alpha-quartz SiO₂ (P3₂21), pair made of Zr substituting for Si and an interstitial K atom (Zr_Si–Kᵢ), charge 0, spin 1/2, about C1 symmetry, nucleus: K with 8 O at 2.43 to 3.04 Å, part of the defect, 3.22 Å from the atom with the most spin by r2SCAN on HSE06 geometries (remark: this charge is never the stable one; the isotropic part lacks core polarization) => A_iso(³⁹K) 5.75 MHz, b for ³⁹K (A∥ = a + 2b) 0.25 MHz
gaseous MnI(CO)3, name: tricarbonyliodomanganese by CCSD(T)//ωB97X-D3(BJ) (remark: not checked against measurements; a ground state's spin is unsure; spin-contaminated; probably a little low, as the bonds to iodine come out too short) => vertical electron affinity (VEA) 1.89 eV